Simulation summary

La2RuIn (No. 63) was studied in DFT (r2SCAN), where its resistivity times mean free path along worst axis equals 40.0 ×10⁻¹⁶ Ω m².
MgInGa6 (No. 123) was studied in DFT (r2SCAN), where its resistivity times mean free path along worst axis equals 9.08 ×10⁻¹⁶ Ω m².
La5Au2Bi (No. 140) was studied in DFT (r2SCAN), where its resistivity times mean free path along worst axis equals 37.9 ×10⁻¹⁶ Ω m² and its spin polarisation of current equals -2 %.
Within DFT (r2SCAN), La5Si3N (No. 140) is found to have a resistivity times mean free path along worst axis of 71.3 ×10⁻¹⁶ Ω m² and a spin polarisation of current of 55 %.
CrMn2 (No. 194) was studied in DFT (r2SCAN), where its resistivity times mean free path along worst axis equals 55.1 ×10⁻¹⁶ Ω m².
PdAuGa2 (C2/m) was studied in DFT (r2SCAN), where its resistivity times mean free path along worst axis equals 14.9 ×10⁻¹⁶ Ω m².
NbIr3Ga2 (No. 123) was studied in DFT (r2SCAN), where its resistivity times mean free path along worst axis equals 14.4 ×10⁻¹⁶ Ω m².
Within DFT (r2SCAN), Cu2AuAl (No. 59) is found to have a resistivity times mean free path along worst axis of 11.2 ×10⁻¹⁶ Ω m².
Er5Tl3 (P63/mcm) was studied in DFT (r2SCAN), where its resistivity times mean free path along worst axis equals 34.9 ×10⁻¹⁶ Ω m².
Within DFT (r2SCAN), Ga5Al6 (C2/m) is found to have a resistivity times mean free path along worst axis of 9.07 ×10⁻¹⁶ Ω m².
LaYAl (No. 107) was studied in DFT (r2SCAN), where its resistivity times mean free path along worst axis equals 31.6 ×10⁻¹⁶ Ω m².
YNi2In4 (Pnma) was studied in DFT (r2SCAN), where its resistivity times mean free path along worst axis equals 43.7 ×10⁻¹⁶ Ω m².
Within DFT (r2SCAN), Pd8Ge2As (No. 71) is found to have a resistivity times mean free path along worst axis of 24.5 ×10⁻¹⁶ Ω m².
Within DFT (r2SCAN), NiRuRh2 (Pmmm) is found to have a resistivity times mean free path along worst axis of 8.36 ×10⁻¹⁶ Ω m².
Within DFT (r2SCAN), Ru2CuZn9 (P4/mmm) is found to have a resistivity times mean free path along worst axis of 32.2 ×10⁻¹⁶ Ω m².
CaRh6As4 (No. 187) was studied in DFT (r2SCAN), where its resistivity times mean free path along worst axis equals 19.1 ×10⁻¹⁶ Ω m².
Zr2TiPt9 (No. 123) was studied in DFT (r2SCAN), where its resistivity times mean free path along worst axis equals 68.9 ×10⁻¹⁶ Ω m².
Within DFT (r2SCAN), SrAu9Al2 (No. 141) is found to have a resistivity times mean free path along worst axis of 18.8 ×10⁻¹⁶ Ω m².
Y2Co3Si (No. 166) was studied in DFT (r2SCAN), where its resistivity times mean free path along worst axis equals 24.5 ×10⁻¹⁶ Ω m² and its spin polarisation of current equals 75 %.
YSc2Ag4Si4 (No. 71) was studied in DFT (r2SCAN), where its resistivity times mean free path along worst axis equals 62.8 ×10⁻¹⁶ Ω m².
Within DFT (r2SCAN), Pd6GeBi2 (No. 71) is found to have a resistivity times mean free path along worst axis of 25.6 ×10⁻¹⁶ Ω m².
Within DFT (r2SCAN), Ba2Au4ZnSn3 (P-4m2) is found to have a resistivity times mean free path along worst axis of 28.0 ×10⁻¹⁶ Ω m².
Mn6FeIr (No. 123) was studied in DFT (r2SCAN), where its resistivity times mean free path along worst axis equals 20.5 ×10⁻¹⁶ Ω m² and its spin polarisation of current equals -29 %.
AmAu4 (No. 139) was studied in DFT (r2SCAN), where its resistivity times mean free path along worst axis equals 20.1 ×10⁻¹⁶ Ω m².
Sc6C2AsSe3 (No. 12) was studied in DFT (r2SCAN), where its resistivity times mean free path along worst axis equals 47.2 ×10⁻¹⁶ Ω m².
Au2Ga2Al (P63/mmc) was studied in DFT (r2SCAN), where its resistivity times mean free path along worst axis equals 23.9 ×10⁻¹⁶ Ω m².
Within r2SCAN+rVV10, AuIn4S3 (No. 59) is found to have a resistivity times mean free path along worst axis of 277 ×10⁻¹⁶ Ω m².
Within DFT (r2SCAN), La2Pt5Zn5 (No. 47) is found to have a resistivity times mean free path along worst axis of 23.8 ×10⁻¹⁶ Ω m².
Within DFT (r2SCAN), Mg3Ag2 (No. 139) is found to have a resistivity times mean free path along worst axis of 11.0 ×10⁻¹⁶ Ω m².
Within DFT (r2SCAN), La6RhIr3 (No. 11) is found to have a resistivity times mean free path along worst axis of 49.2 ×10⁻¹⁶ Ω m².
Within DFT (r2SCAN), Sr2Pd2Sn (C2/c) is found to have a resistivity times mean free path along worst axis of 31.0 ×10⁻¹⁶ Ω m².
Cu4AuGa2 (Immm) was studied in DFT (r2SCAN), where its resistivity times mean free path along worst axis equals 11.4 ×10⁻¹⁶ Ω m².